DFT results

CuTi2SbP2 (Pmm2)
functional: WC
remark: doubtful: it includes the strain energy of another functional's geometry
CuTi<sub>2</sub>Sb<sub>3</sub>–CuTi<sub>2</sub>P<sub>3</sub> mixing energy (P-4m2 endmembers as reference): 79.19 meV/atom